Computed values

Formula, Space group, System, Theory, Remark, Result
Ta₃Cu₂Al₃, P3m1, -, HSE06, -, calculated band gap 0.00 eV
LaPd2Sb2, P4/nmm, "(100) surface, 7.0 Å film", PBEsol, -, work function 4.15 eV
MgAl2SnAs4, I-42m, -, PBEsol, -, hole mass (harmonic mean over directions) 0.189 m_e; shear modulus (Hill average) 28.73 GPa; Young's modulus (Hill average) 74.55 GPa; elastic constant C11 86.15 GPa; elastic constant C12 48.93 GPa; elastic constant C13 48.58 GPa
Zr₂Pd₃Te₁₀, P1̄, "neutral palladium-on-tellurium antisite (site 1 of 5), 30-atom simulation cell, with respect to the elemental phases", LDA, doubtful: it includes the strain energy of another functional's geometry, defect formation energy 1.43 eV